Calculated properties

r2SCAN shifted to the HSE06 gap run on Ba2CoN2 (space group No. 139) finished: ordinary index n_o at 589 nm (E ⊥ c) = 2.87, refractive index along the c axis at 589 nm = 3.19
r2SCAN+rVV10 shifted to the HSE06 gap run on C16H12N4O2S (space group No. 2) finished: n at 589 nm = 1.23
r2SCAN+rVV10 shifted to the HSE06 gap run on C36H16N4O2 (space group P-1) finished: n at 589 nm = 1.36
r2SCAN+rVV10 shifted to the HSE06 gap run on AgBr4Cu (space group No. 15) finished: n at 589 nm = 1.41
r2SCAN shifted to the HSE06 gap run on F8H2PdRb (space group No. 2) finished: n at 589 nm = 0.95
r2SCAN shifted to the HSE06 gap run on Pa(SO4)2I (space group P-3m1) finished: n at 589 nm = 2.16
r2SCAN+rVV10 shifted to the HSE06 gap run on CeIO (space group No. 129) finished: ordinary index n_o at 589 nm (E ⊥ c) = 2.05, refractive index along the c axis at 589 nm = 1.98
r2SCAN+rVV10 shifted to the HSE06 gap run on KNd3Te8 (space group P21/c) finished: n at 589 nm = 2.56
r2SCAN+rVV10 shifted to the HSE06 gap run on tetragonal CsAuCl3 perovskite (space group I4/mmm) finished: n at 589 nm = 1.83
r2SCAN shifted to the HSE06 gap run on Ag2CdF6 (space group No. 2) finished: n (λ = 589 nm, E at 38° to b) = 1.65, refractive index n at 46° from [100] (λ = 589 nm) = 1.87, principal index of refraction at λ = 589 nm with vibration direction 38° from c = 2.26
r2SCAN+rVV10 shifted to the HSE06 gap run on Rb2RhS2 (space group No. 71) finished: n at 589 nm = 1.58
r2SCAN+U shifted to the HSE06 gap run on IrNiO6Sr3 (space group No. 167) finished: n at 589 nm = 1.16
r2SCAN+rVV10 shifted to the HSE06 gap run on AgCuCl6 (space group P-1) finished: n at 589 nm = 1.41
r2SCAN+U shifted to the HSE06 gap run on Na3Co2PdO6 (space group C2) finished: n(589 nm, E ⊥ ab) = 2.23, refractive index n at 4° from [100] (λ = 589 nm) = 2.70, index of refraction at 589 nm for light polarized almost perpendicular to the ac-plane = 2.70
r2SCAN+U shifted to the HSE06 gap run on NiO9P3 (space group No. 2) finished: n at 589 nm = 1.21
r2SCAN+rVV10 shifted to the HSE06 gap run on C24H20FeN10O2 (space group No. 2) finished: n at 589 nm = 1.82
r2SCAN+rVV10 shifted to the HSE06 gap run on At2Fe (space group No. 72) finished: n at 589 nm = 2.69
r2SCAN+rVV10 shifted to the HSE06 gap run on Zn2OsCl8 (space group P-1) finished: refractive index n at 4° from [100] (λ = 589 nm) = 0.77, n (λ = 589 nm, E at 11° to b) = 2.08, principal index of refraction at λ = 589 nm with vibration direction 37° from c = 2.21
r2SCAN shifted to the HSE06 gap run on Li2S3SeV2 (space group No. 156) finished: n at 589 nm = 3.04, birefringence Δn at long wavelengths = 0.972, birefringence (λ = 589 nm) = 1.006
r2SCAN shifted to the HSE06 gap run on Li3Ce3PaS8 (space group R-3m) finished: ordinary index n_o at 589 nm (E ⊥ c) = 2.18, refractive index along the c axis at 589 nm = 2.22
r2SCAN+rVV10 shifted to the HSE06 gap run on Ag2F3O (space group No. 2) finished: n at 589 nm = 3.42
r2SCAN shifted to the HSE06 gap with spin–orbit coupling run on At2Cs (space group No. 139) finished: n at 589 nm = 1.74
r2SCAN shifted to the HSE06 gap run on IrLi4O6Rh (space group No. 5) finished: n at 589 nm = 1.72
r2SCAN+U shifted to the HSE06 gap run on CeClH2O2 (space group No. 11) finished: refractive index nearly perpendicular to (100) at a wavelength of 589 nm = 1.75, real part of the refractive index for E ∥ b at 589 nm = 1.78, principal index of refraction at λ = 589 nm with vibration direction 6° from c = 1.79